RPBE on r²SCAN geometries predicts that the (111) coherent twin boundary in Ag (metallic silver) [Fm3̄m] (3% out-of-plane tensile strain, with work against the resulting constant stress counted in the energy) (remark: not checked against measurements) has a planar fault energy of 2.4 mJ/m².
LC-ωPBE-D3(BJ)/SMD//B3LYP-D4 with no outer waters predicts that the aqueous conversion of [Zn(C2H6O7P2)(H2O)4] (octahedral, singlet, ligand bound by 2 phosphoryl O, protonated at alcohol O and phosphoryl O ×2) to [Zn(C2H6O7P2)(H2O)3] (trigonal bipyramidal, singlet, ligand bound by 2 phosphoryl O, protonated at alcohol O and phosphoryl O ×2) (balanced by liquid water; ligand, in any protonation state: 1-hydroxyethane-1,1-diphosphonate) (remark: not checked against measurements) has a ΔG° at 25 °C of -10.5 kJ mol⁻¹.
PBE0-D3(BJ)//ωB97X-D3(BJ) gives gaseous AuI2 (name: gold diiodide) (remark: not checked against measurements; a ground state's spin is unsure) an adiabatic ionisation potential (AIP) of 8.87 eV.
harmonic transition-state theory on r²SCAN+rVV10//rev-vdW-DF2 gives the dissociation of TiI₄* into TiI₃* and I* on the Si-terminated C54 TiSi₂(111) surface precovered with 17.6 Ti atoms/nm² (1.36 nm² of surface per periodic cell) (remark: the same calculation in rev-vdW-DF2 missed its lab check on clean surfaces' barriers; may be too fast, as any rise to the separated fragments isn't counted) a log10 of the reactive sticking coefficient at 300 °C of 0.0.
G0W0@r²SCAN + r²SCAN+rVV10 relaxation energies predicts that Ruᵢ in 2H-moly disulfide [P6₃/mmc] (remark: a lower state may be missing; less sure for a partly filled d or f shell; not converged with the cell's size; not checked against measurements) has a (2+/0) level relative to the valence band maximum of 0.33 eV and a (0/-) level relative to the valence band maximum of 0.85 eV.
r²SCAN-D4/SMD//B3LYP-D4 gives the wet-etch step in which aqueous OH⁻ breaks the Ga-P bond of the GaP cluster model Ga(OH)₂(H₂O)-PH₂ (4 extra explicit H2O, [etchant] = 1 M, hydrolysis pathway) (remark: this method missed its lab check; the vibrations don't confirm a saddle; includes the metal's uptake of water; the metal may hold too few waters) a Gibbs free energy of the first transition state (Ga-O bond formation and Ga-P bond cleavage) relative to the separated reactants at 25 °C of 30.3 kJ mol⁻¹.
r²SCAN+rVV10 predicts that the reaction OH* + tBuCOOH → O2CtBu* + H2O (tBuCOOH = pivalic acid) on a-Al₂O₃ (7.2 OH/nm²) (cell footprint 1.11 nm²) (remark: one patch of a glass that a learned potential made; other bonds change too; the slab has a lower form) has a r(Al–O) for the bond formed, product structure of 1.84 Å.
r²SCAN molecular dynamics gives the recoil ejection of OH from the surface of amorphous HfO2 with 6.7 OH per nm² (kick along the outward normal to the group OH as a whole, which has 1 O-Hf bond to the surface and whose O lies 0.54 Å below the highest atom, 1.19 nm² cell at 0 K, one trajectory after a recoil of 6.675 eV) (remark: a learned potential made the glass) a maximum attractive force on the departing OH of 2.80 eV/Å, a distance risen by the OH when the restoring force peaks of 0.80 Å, an emission angle θ with respect to the surface normal as the OH comes clear of 18 deg, an in-plane COM kinetic energy of the outgoing OH as it escapes the surface of 0.13 eV, a kinetic energy of the OH group about its centre of mass as it comes free of 0.01 eV and a slab kinetic energy as OH clears the surface of 0.18 eV.
rev-vdW-DF2 gives the splitting of surface-bound NH into adsorbed hydrogen and nitrogen atoms on Ru(101̄1) a length of the breaking N-H bond in the transition state of 1.52 Å, a magnitude of the TS imaginary frequency with the slab atoms held fixed of 1093 1/cm, a net charge on the adsorbate at the saddle point (Bader partitioning) of -0.74 e and a ZPE(TS) − ZPE(reactant state) of -0.17 eV.
r2SCAN gives the CsCl-type NiAl(110) / C54 TiSi2(001) junction (bottom first and top last, 8:5 matched surface cells, strain ε_max = 1.9%, close-packed directions offset by 24° from each crystal to the one above, unit cell with a shortest and c longest) (remark: this method missed its lab check; an idealized interface) an adhesion energy of TiSi₂ on NiAl of 2.72 J m⁻².
LAK on r²SCAN geometries predicts that SiGe (F-43m) with Sb on 3.7% of the Ge sites (8.7×10²⁰ cm⁻³) (ordered alloy, periodic array of neutral dopants, at the undoped r2SCAN lattice, no spin-orbit coupling) (remark: not checked against measurements) has a doping-induced valence band edge shift (aligned at the host cores) of -0.052 eV, a Bloch spectral weight of the VB edge of 100 %, a VBM weight on Sb of 2.8 %, a ΔE_CBM (doped minus undoped, host cores aligned) of -0.067 eV, a Bloch character retained by the conduction band edge of 99 % and a Sb contribution to the conduction band minimum of 5.1 %.
CCSD(T)//PBE0-D3(BJ) predicts that the gas-phase reaction Lu(NMe2)3 → LuH(NMe2)2 + MeN=CH2 (remark: not checked against measurements) has an enthalpy of reaction at 298 K of 182.8 kJ mol⁻¹.
RPBE//rev-vdW-DF2 gives SiN(CH3)2 adsorbed on Si-terminated ZrSi2(021) (axes c < a < b) (remark: the same calculation in rev-vdW-DF2 missed its lab check) an energy of formation from CH₄(g), NH₃(g), SiH₄(g) and H₂(g) of 1.42 eV.
RPBE//r²SCAN+rVV10 predicts that the reaction Ge2H6(g) + H* → GeH3* + GeH4(g) (exchange with a surface group; the molecule's Ge atom gives one of its own H atoms to the leaving group, and takes the surface's) at a surface Si atom on hydrogen-covered silicon (001)-2×1 surface with its in-plane lattice parameter changed by +1.5% (cell cross-section 2.44 nm² parallel to the surface) (remark: not checked against measurements) has an energy barrier measured from the adsorbed state of 1.23 eV, a ΔETS with reactants at infinite separation as reference of 1.59 eV, a reverse barrier from the adsorbed products of 1.39 eV and a maximum uphill energy along the full pathway through desorption, from any state to any later one of 1.59 eV.
r²SCAN + Landauer transport predicts that the Σ15 (5-12)[11-2] symmetric tilt grain boundary in CsCl-type IrAl (remark: this method missed its lab check on pure metals' clean boundaries; may not be converged) has a RA product of 6.17 fΩ m², an electron reflection coefficient R (mean) of 65.9 % and a Landauer–Büttiker conductance per unit area of 0.1068 ×10¹⁵ S/m².
PBEsol on HSE06 geometries gives Cu on Hf's site in HfZrO4 [Pc] (polar orthorhombic phase, Hf and Zr in alternate (001) planes, charge +2, spin 3/2, about C1 symmetry, nucleus: Cu with 4 O at 1.80 to 1.87 Å, part of the defect, 2.78 Å from the atom with the most spin) (remark: a lower, rearranged state exists) a Voronoi atomic spin population ρ of 0.021 electrons.
r²SCAN+rVV10 gives a W adatom on Au(111) (remark: this method missed its lab check on metal adatoms; one such structure, met by chance) an adsorption energy from the isolated gas-phase atom, surface-incorporated or rearranged configuration of -4.748 eV.
r2SCAN gives a near-interface Si dangling-bond defect (two Ge neighbors, one O neighbor) in HfO₂/SiO₂/strained Si₀.₇₅Ge₀.₂₅(001) (lattice-matched in plane to Si) (0.4 Å into the Si0.75Ge0.25 from interface 4, the lower (001) face of Si0.75Ge0.25 against SiO2, total charge -1, reaction: Si-H → bare Si + H in a nearby bond) (remark: one path at one site in one model; the bonds that change differ from those named; only H's modes are counted; the same calculation in HSE06 missed its lab check) a ZPE correction to the forward barrier (H) of -0.103 eV, a zero-point energy contribution to the forward reaction barrier for deuterium of -0.073 eV, a ZPE(transition state) − ZPE(final state) for hydrogen of -0.108 eV, a ZPVE correction to the reverse reaction barrier with D of -0.077 eV, a reaction ZPE change, products minus reactants, with ¹H of 0.005 eV and a ΔE_ZPE (reaction, D) of 0.004 eV.
RPBE//r²SCAN+rVV10 predicts that the reaction Ge2H6(g) → Ge2H5* + H* (dissociative adsorption) at the two atoms of one dimer (bare Ge and bare Ge) on H-terminated Ge(001)-(2×1) except at the reaction site (cell cross-section 2.56 nm² parallel to the surface) (remark: not checked against measurements) has a reactant adsorption energy (negative if bound) of 0.24 eV and a product energy referenced to the separated reactants of -0.97 eV.
r²SCAN+rVV10 on rev-vdW-DF2 geometries predicts that an ordered monolayer of the sulfonic acid C6H6O3S (R-SO3H → RSO3* + H*, R = phenyl, H* on a surface anion) on TiO₂ (anatase, (101) surface, no adsorbates) (grafting density 3.45 molecules/nm², 2 per simulation cell) (remark: this kind of calculation missed its lab check; such changes were mostly too negative) has a coating-induced vacuum level shift without band bending of -1.12 eV.
ωB97M-V//ωB97X-D3(BJ) predicts that an intermediate of the gas-phase ligand exchange Ir(acac)(CO)2 + SiH(CH3)3 → IrH(CO)2 + Si(CH3)3(OC(CH3)(CHC(CH3)(O))) (singlet, whose only reacting bonds are the old Ir-O and the new Ir-H; acac: acetylacetonate) (remark: not checked against measurements) has an enthalpy relative to the separated reactants at 298 K of -40.7 kJ mol⁻¹.
PBEsol + Boltzmann transport gives tetragonal yttrium dicarbide (remark: the same calculation in r2SCAN missed its lab check) an electron-phonon resistivity at 673 K along [100] of 39.2 uOhm cm, an electron-phonon resistivity at 673 K along [001] of 23.4 uOhm cm and an average electrical resistivity over crystal directions at 673 K, phonon scattering only of 32.0 uOhm cm.
r²SCAN+rVV10 gives HfO₂:(Y,Nb) in the polar Pca2₁ phase, on 12.5% and 12.5% of cation sites respectively (zero stress, single Hf₂₄Y₄Nb₄O₆₄ SQS, homogeneous polarization switching via Pbcm, O ions crossing the cation planes) (remark: this method missed its lab check; real films switch at far lower fields) a forward intrinsic coercive field (maximum-slope estimate from the switching path) of 16.0 MV/cm and an intrinsic coercive field from the maximum slope of the switching path, backward of 16.5 MV/cm.
HSE06 predicts that Cu_C in cubic diamond (carbon) (most stable geometry for each charge state) has a trace of the relaxation volume tensor for q = -1, EF at the VBM of 9.2 Å3, a relaxation volume for q = -1, EF at the CBM of 8.3 Å3, a lowest (most negative or least positive) strain derivative of the formation energy among defect orientations, (001) biaxial tension, charge state -1, Fermi level at the valence band maximum of -533 meV/%, a maximum dE_f/dε over defect orientations for biaxial tensile strain in the (001) plane, q = -1, EF at the VBM of -444 meV/%, a strain derivative of the defect formation energy for uniaxial stress along [110] (tensile strain positive), charge state -1, EF at the VBM, minimum over defect orientations of -341 meV/% and a max. dE_f/dε over orientations (uniaxial stress ∥ [110], tensile ε > 0, q = -1, EF = E_VBM) of -187 meV/%.